Calculations on the CH2CHCCH adsorbate on a Ni/Si-terminated NiSi(010) slab (bulk axes b < a < c) with detailed balance with unit sticking on optB88-vdW//rev-vdW-DF2 (remark: the same calculation in rev-vdW-DF2 missed its lab check on binding energies) yield a lg(k_des/s⁻¹) at T = 200 °C of -15.2, a lg(k_des/s⁻¹) at T = 300 °C of -9.1 and a lg(k_des/s⁻¹) at T = 400 °C of -4.9.
Calculations on an In atom (neighbours O at 2.08, 2.12, 2.12, 2.18 and 2.26 Å; nearest metal In at 3.17 Å; 6.64 Å from the defect) at an O vacancy holding one H (charge 0; as H on metal; the missing O was bonded to 3 In and 1 Ga; nearest metals In at 1.8 Å, In at 2.4 Å, Ga at 2.5 Å, In at 3.5 Å and In at 3.6 Å) in amorphous In-Ga-Zn oxide (In:Ga:Zn = 2:1:1) with HSE06 on r2SCAN geometries (remark: not checked against measurements; a learned potential made the glass; this method's Ga and In couplings were 30 to 70% too small in two measured radicals; the isotropic part lacks core polarization; this form is never the stable one in HSE06) yield an A_iso(¹¹⁵In) of 101 MHz, a smallest-magnitude eigenvalue of the In-115 hyperfine matrix of 98.0 MHz, a ¹¹⁵In A-tensor principal value (middle by absolute value) of 98.0 MHz and a principal ¹¹⁵In hyperfine coupling constant of greatest magnitude of 106 MHz.
Calculations on the reaction C2* → 2 C* on Al-terminated RuAl(100) with RPBE//rev-vdW-DF2 (remark: not checked against measurements) yield an energy of reaction with all species adsorbed separately of 0.93 eV.
With rev-vdW-DF2//r2SCAN+rVV10, we obtain for the reaction GaCl(g) → GaCl* (adsorption of a growth species) on clean GaN(11-20) (1.14 nm² cell) (remark: not checked against measurements) an E_ads (negative for exothermic adsorption) of -1.69 eV.
Calculations on the reaction [C2H2N3]* + MoCl5 → Cl* + [C2H2N3]MoCl4 at a full inhibitor layer of 1,2,4-triazole (bound by triazole + OH* → C2H2N3* + H2O; 3.4 per nm²) on non-crystalline SiO2 with 4.1 surface OH groups per square nanometer (1.45 nm² cell, gas at 10 Pa) with transition-state theory on rev-vdW-DF2//r2SCAN+rVV10 (remark: not checked against measurements; one patch of a glass that a learned potential made; the slab has a lower form; with estimated vibrations) yield an Arrhenius activation energy of the reaction from the adsorbed state at 400 °C of 1.28 eV, a log k (base 10, k in s⁻¹) for the surface reaction from the adsorbed state at 400 °C of 3.6, a common logarithm of the rate coefficient for the reverse process (per second) at 400 °C of 10.3 and a log10 of the fraction of impinging molecules that react at 400 °C of -5.5.
Calculations on the gas-phase reaction ZnMe(vinyl) → ZnMe + vinyl with CCSD(T)//PBE0-D3(BJ) (remark: not checked against measurements) yield a reaction enthalpy for bond cleavage at 298 K of 351.2 kJ/mol.
With HSE06, we obtain for an O atom (bonded to 2 Si at 1.59 to 1.74 Å with an angle of 125°; 3.4 Å from the defect's centre; 1.4 Å into the amorphous SiO2 from the interface) at an O vacancy with added F (charge -1; 3.8 Å into the amorphous SiO2 from the interface) in a stack of SiO2 on Si0.75Ge0.25(001) strained to Si (remark: one small model of the interface; the alloy is an ordered stand-in) an O IAO charge (ground state) of -0.91 e.
Calculations on the aqueous cleavage of the Si-F bond of Si(OH)3-F by water (helped by HF) (3 further explicit waters, etchant at 1 mol/L, associative path) with LC-ωPBE-D3(BJ)/SMD//B3LYP-D4 (remark: this method missed its lab check) yield a free energy of activation ΔG_act (25 °C, max. rise from reactants or any prior minimum) of 76.3 kJ/mol and a log10 of the Eyring rate constant per bond (s⁻¹) at 25 °C and 1 M etchant of -0.6.